Task: estimate the BEEF-vdW result for Bi5 O12 Ti2 (No. 12).
Answer: formation energy -1.8 eV per atom

Q: What does r2SCAN+SOC give for Ag1 Ga2 La1 Pd1 (No. 119)?
A: The formation energy is -0.6 eV per atom.

Task: estimate the r²SCAN result for Hg1 N1 Sc1 Zr2 (No. 123).
Answer: formation energy -1.1 eV per atom

Q: What does RPA@r2SCAN give for RhCu2Al (F-43m)?
A: The formation energy is -0.4 eV per atom.

Q: What does rVV10 give for C1 Hf1 Sn1 Zr1 (No. 186)?
A: The formation energy is -0.8 eV per atom.

Q: What does rSCAN give for Au4InPd7 (P-43m)?
A: The formation energy is 0.2 eV per atom.

Task: estimate the mBEEF result for In3Al2Sb5 (I-4m2) (remark: doubtful: it includes the strain energy of another functional's geometry).
Answer: formation energy -0.2 eV per atom

Task: estimate the BLYP result for ScNbO4 (C2/m).
Answer: formation energy -3.4 eV per atom

Task: estimate the r2SCAN+rVV10+SOC result for Cd2 S3 Se2 Zn3 (No. 160).
Answer: formation energy -0.8 eV per atom

Q: What does HSE give for Ag1 Lu1 S1 Se1 (No. 166)?
A: The formation energy is -1.4 eV per atom.

Task: estimate the LDA result for B1 Cl1 Mg2 N2 (No. 15) (remark: doubtful: it includes the strain energy of another functional's geometry).
Answer: formation energy -1.4 eV per atom

Q: What does AM05 give for Cs2SiCl6 (Fm-3m)?
A: The formation energy is -1.6 eV per atom.

Q: What does OFR2 give for Li1 Ni2 Sb1 (No. 225)?
A: The formation energy is -0.3 eV per atom.

Q: What does PET-OMat-S (machine-learned potential) give for Co4CdInGe4 (C2/m)?
A: The formation energy is 0.0 eV per atom.

Q: What does HSE give for GeTa3C3Sn (Amm2)?
A: The formation energy is 0.4 eV per atom.

Q: What does PET-OMat-S (machine-learned potential) give for Al2 Cu1 Pt3 (No. 156)?
A: The formation energy is -0.3 eV per atom.